- SrPdCuZn (R3m): PBEsol intrinsic resistivity at 300 K 11.6 μΩ cm